Simulation summary

Crystal; Space group; Case; Theory; Result
Mg4SnSiO8; P3m1; on the lattice of Mg4GeSiO8; GGA-PBE; conduction-band effective mass 0.44 m_e
In2GaAlN4; Aem2; -; GGA-PBE; computed bandgap energy 0.81 eV